Calculations on a freestanding (011)-oriented Hf0.5Zr0.5O2 thin film 8 cation layers thick, cut from the ferroelectric orthorhombic Pca2_1 phase (c as the polar axis, Hf layers alternating with Zr layers, 37 Å² surface cell with 1 H⁺ bound to the negative side and 1 NH2⁻ to the positive side) with HSE06 on r2SCAN+rVV10 geometries (remark: not checked against measurements; sensitive to the arrangement of H; the k-mesh can miss a band edge) yield an ionization potential E_vac − E_VBM at the positively polarized surface of 6.46 eV, an ionization potential of the negatively polarized surface of 5.37 eV, an EA of the positively polarized surface of 2.51 eV, a χ (P⁻ surface) of 1.42 eV and a calculated band gap (counting any surface states) of 4.0 eV. Calculations on a free-standing ZrO2 slab (parent phase: non-polar orthorhombic Pbcn, orientation: (111), cation layers: 5) (indices based on a 5.0 × 5.6 × 5.2 Å unit cell, bare surfaces) with one-shot HSE06 on r2SCAN+rVV10 orbitals and geometries (remark: not checked against measurements; the Pbcn crystal isn't quite a minimum; it may have no barrier to the lower form; only metastable; the k-mesh can miss a band edge) yield an IP (average of both sides) of 7.80 eV, a depth of the conduction band minimum below the vacuum level, averaged over both faces of 2.12 eV and a calculated band gap (counting any surface states) of 5.7 eV. Calculations on a freestanding HfO2 membrane with (-101) faces and 8 cation layers, derived from the monoclinic P21/c polymorph (p(2×1) cell, clean slab) with r2SCAN+rVV10 (remark: not checked against measurements; the k-mesh can miss a band edge) yield an IP (average of both sides) of 6.89 eV, a depth of the conduction band minimum below the vacuum level, averaged over both faces of 2.36 eV and a calculated band gap (counting any surface states) of 4.5 eV.